| Formula | Symmetry | Case | Functional | Result |
|---|---|---|---|---|
| Cu2In3 | P-3m1 | Cd substituting for In (11-fold site), 1 in 18 | r2SCAN+D3(BJ) | density of states within about 0.4 eV of the Fermi energy 0.321 states/eV per atom |
| TiMo3S6Se2 | Pmm2 | neutral Se vacancy, 48-atom cell | HSE06+D3(BJ) | density of states within about 0.4 eV of the Fermi energy 0.217 states/eV per atom |
| Ag2Co3Cu3 | #8 | - | PBEsol | density of states within about 0.4 eV of the Fermi energy 1.059 states/eV per atom; electron spin polarization in an energy window around EF -68.26 %; maximum spin magnetic moment on a single atom 1.668 μB |
| Fe2NiAl3 | P4/mmm | - | r²SCAN | density of states within about 0.4 eV of the Fermi energy 0.691 states/eV per atom; electron spin polarization in an energy window around EF -56.96 %; maximum spin magnetic moment on a single atom 0.555 μB |